Task: estimate the r²SCAN ΔSCF on r²SCAN+rVV10 geometries result for a surface Zn atom (bonded to 3 O, and to O of the adsorbate; 1.6 Å below the adsorbate-free surface's top heavy atom) beside adsorbed atomic O on bare amorphous InGaZnO$_4$ substrate (coverage 0.86 per nm²) (remark: its lab check passed, but had no case like this; one small patch, and a learned potential made the glass; a bond of the surface opens).
Answer: core-level Zn 2p3/2 binding-energy shift (relative to the substrate's own line) 0.76 eV, initial-state part of the Zn 2p3/2 shift (relative to the substrate's own line) 0.57 eV and final-state (screening) part of the Zn 2p3/2 shift (relative to the substrate's own line) 0.19 eV

Task: estimate the HSE06 ΔSCF on r²SCAN+rVV10 geometries result for a surface Zn atom (bonded to 4 O; 1.2 Å below the adsorbate-free surface's top heavy atom; one of 3 alike) beside the adsorbed product of the step O-H* + GaEt3 → O-GaEt2* + C2H6 on hydroxylated (0001) surface of wurtzite ZnO with 5.6 bridging OH groups per nm² (coverage 0.92 per nm²) (remark: its lab check passed, but had no case like this; the slab has an unscreened polarization field; the slab's own field lowers the top's lines by roughly 0.2 eV against the substrate's; the product may have lower forms).
Answer: core-level Zn 2p3/2 binding-energy shift (relative to the substrate's own line) 0.66 eV